DFT results

a (1 1 0)-oriented CuInSn surface (space group #216) (8.9 Å thick film) was studied in GAM (remark: doubtful), where its work function equals 4.1 eV. a (0 1 0)-oriented Au6Sn3Bi surface (space group #36) (10.8 Å thick film) was studied in LDA, where its work function equals 4.6 eV. a (1 1 0)-oriented RuIrCuAl surface (space group #99) (10.1 Å thick film) was studied in r²SCAN+D3(BJ), where its work function equals 4.9 eV. Within HSE06, a (1 0 1)-oriented Zr4NiCu surface (space group #124) (4.0 Å thick film) is found to have a work function of 3.5 eV.